Simulation summary

| Compound | Symmetry | System | Functional | Theoretical direct band gap [eV] |
|---|---|---|---|---|
| ordered AlAs0.25Sb0.75 | P3m1 | (11-20) slab, 10.6-Å-thick slab | LDA | 1.307 |
| Na3H2I | - | (100)-cut slab, thickness t ≈ 9 Å (ordered-cell indices), Rb substitution at the outermost Na sites | HISS | 3.926 |